First-principles data

tetragonal La4Ge2As in I-42d by DFT-r2SCAN -> plasma energy 1.61 eV, rms Fermi velocity ⟨v_F²⟩^(1/2) 1.79 ×10⁵ m/s, λ × ρ0 38.6 ×10⁻¹⁶ Ω m², ħω_p,min 1.53 eV, largest principal value of ωp 1.65 eV, ρλ product along the best axis 37.6 ×10⁻¹⁶ Ω m²
BaYAlTe4 in P21/m by r²SCAN+rVV10 -> average net Bader charge per Ba atom 1.45 e, average net Bader charge per Y atom 1.89 e, average net Bader charge per Al atom 2.04 e, average net Bader charge per Te atom -1.34 e
CuP2O6 in C2/c by r²SCAN shifted to the HSE06 gap -> long-wavelength refractive index 1.61, ε_inf 2.61, 589 nm refractive index 1.63, long-wavelength Δn 0.086, optical birefringence at 589 nm 0.096, Abbe's number 60
tetragonal Pd6ZrY in P4/mmm by DFT-r2SCAN -> Vzz at the Y nucleus 0.58 ×10²¹ V/m², ηQ(Y) 0.00, Vzz at the Zr nucleus -0.63 ×10²¹ V/m², ηQ(Zr) 0.00, absolute value of the nuclear quadrupole coupling constant of zirconium 2.69 MHz, highest zero-field quadrupole resonance frequency of the Zr nuclei 0.808 MHz
PuI2Br in Immm by DFT-HSE06 -> theoretical band gap Eg 2.38 eV
Y5P4Se in Immm by DFT-r2SCAN -> ⟨V_Bader⟩(Y) 15.2 Å^3, ⟨V_Bader⟩(P) 31.0 Å^3, ⟨V_Bader⟩(Se) 31.1 Å^3
C5H4O3N2 in Cmc21 by DFT-HSE06 -> theoretical min. direct gap 4.54 eV, theoretical band gap in the presence of spin-orbit coupling 4.08 eV
Y2MnPdC in P4/mmm by DFT-r2SCAN -> C11 207 GPa, C12 45.6 GPa, C13 40.2 GPa, C33 238 GPa, C44 42.5 GPa, C66 45.9 GPa